DFT results

Crystal & System & Functional & net atoms-in-molecules (Bader) charge on the adsorbate [e] & ΔWF on adsorption [eV] \\
\hline
BuNH2 adsorbed on Ru(0001), with a quarter layer of O in hcp hollows (2×2) & molecularly adsorbed at 0.99 per nm² & r2SCAN+rVV10 & 0.16 & -1.04 \\